{"formula": "trigonal HgTe", "sg": "P3_221, #154", "case": "Po in an interstitial position", "xc": "the study of a defect in DD-RSH-CAM (with r²SCAN+rVV10's lattice and size correction)", "donor ionisation energy EC − ED calculated with DD-RSH-CAM [eV]": 0.27, "depth of the deepest CTL from the closest band edge (DD-RSH-CAM functional) [eV]": 0.30}
{"formula": "orthorhombic Sn2ZnO5", "sg": "Cmcm, #63", "xc": "an optimally tuned hybrid (PBE-based)", "tuned short-range Fock exchange fraction α [%]": 27.0, "spread of the Wannier function used for tuning [Å²]": 0.90}
{"formula": "cubic ordered In0.875Al0.125Sb", "sg": "F-43m, #216", "xc": "r2SCAN", "enthalpy of formation [eV/atom]": -0.24}
{"formula": "monoclinic Zn3Na2F8", "sg": "C2/m, #12", "xc": "r2SCAN", "enthalpy of formation [eV/atom]": -2.71}
{"formula": "tetragonal Sn3Sr5", "sg": "I4/mcm, #140", "xc": "r2SCAN", "G-modulus [GPa]": 21, "elastic modulus (E) [GPa]": 50}
{"formula": "Hf2ZrAl", "sg": "P63/mmc", "xc": "r2SCAN", "magnetic moment per atom [μB/atom]": 0.00}
{"formula": "Cs4Ca3Cl10", "sg": "I4/mmm", "xc": "the study of doping limits (r²SCAN+rVV10, against HSE06's band edges)", "p-type doping limit above the VBM [eV]": 0.67}
{"formula": "orthorhombic GaY2SbO7", "sg": "Imma, #74", "case": "(010) slab", "xc": "r2SCAN", "surface energy per unit area [J m⁻²]": 1.33}
{"formula": "tetragonal VK3O4", "sg": "I-42m, #121", "xc": "HSE06", "calculated smallest direct band-gap energy Eg,dir [eV]": 5.26}
{"formula": "orthorhombic GaNi6Fe5", "sg": "Immm, #71", "xc": "r2SCAN", "magnetic moment per atom [μB/atom]": 1.52}
{"formula": "Ac3UO7", "sg": "Cmcm", "xc": "HSE06", "enthalpy of formation [eV/atom]": -3.64}
{"formula": "Ba6Ru3O14", "sg": "P3", "case": "(10-11) surface", "xc": "r2SCAN", "surface energy per unit area [J m⁻²]": 0.51}
{"formula": "tetragonal Al8Ag7NaS16", "sg": "I-4, #82", "case": "ISPIN = 1", "xc": "r2SCAN", "enthalpy of formation [eV/atom]": -0.98}
{"formula": "tetragonal La5Si3", "sg": "I4/mcm, #140", "xc": "r2SCAN", "elongation of the crystal's equilibrium form": 1, "flatness of the Wulff construction": 1.177, "dominant facet family's share of the equilibrium crystal shape (ECS) area [%]": 26, "area-averaged γ of the equilibrium crystal shape (ECS) [J m⁻²]": 0.89, "5 nm particle formation energy [eV/atom]": -0.482, "degree of sphericity of the equilibrium crystal habit": 0.96}
{"formula": "tetragonal Cu4RbS3", "sg": "P4/mmm, #123", "xc": "r2SCAN", "mass per unit volume [g/cm^3]": 5.04, "energy relative to competing phases [meV per atom]": 10, "atomization energy per atom [eV/atom]": 3.67, "density of states at the Fermi energy [per eV per atom]": 0.46, "lab value": "density = 4.975 g/cm³ (tetragonal, X-ray density)"}
{"formula": "3R β-CuSCN", "case": "As in an interstitial position", "xc": "the study of a defect (r²SCAN, against HSE06's band edges)", "formation energy of the defect with the Fermi level at mid-gap, under growth conditions that favour it [eV]": 2.71, "interstitial formation energy at mid-gap (elemental reference) [eV]": 2.32}
{"formula": "cubic Ti2Sc2O7", "sg": "Fd-3m, #227", "xc": "r2SCAN", "enthalpy of formation [eV/atom]": -3.48}
{"formula": "trigonal La2BaTe3", "sg": "P-3m1, #164", "xc": "r²SCAN+rVV10", "bulk modulus K [GPa]": 49}
{"formula": "orthorhombic Hf2ThN4", "sg": "Cmcm, #63", "xc": "r2SCAN", "bulk modulus K [GPa]": 222}
{"formula": "orthorhombic NiBaO2", "sg": "Cmcm, #63", "xc": "r2SCAN", "magnetic moment per atom [μB/atom]": 0.00}
{"formula": "orthorhombic Pd2Sr3P3", "sg": "Cmcm, #63", "xc": "r2SCAN", "mass per unit volume [g/cm^3]": 5.19, "energy relative to competing phases [meV per atom]": 34, "atomization energy per atom [eV/atom]": 4.08, "density of states at the Fermi energy [per eV per atom]": 0.31}
{"formula": "Y3GeN2", "sg": "P63/mmc", "case": "(10-10) surface", "xc": "r2SCAN", "molecular H2 adsorption energy (DFT, r2SCAN) [eV]": -0.10}
{"formula": "trigonal Ca2BaI6", "sg": "P-31m, #162", "xc": "G0W0 from r²SCAN", "calculated G₀W₀ quasiparticle band gap [eV]": 6.29}
{"formula": "cubic PdMoZr2", "sg": "Fm-3m, #225", "xc": "r²SCAN+rVV10", "mass per unit volume [g/cm^3]": 8.80, "energy relative to competing phases [meV per atom]": 58, "atomization energy per atom [eV/atom]": 5.95, "density of states at the Fermi energy [per eV per atom]": 0.42}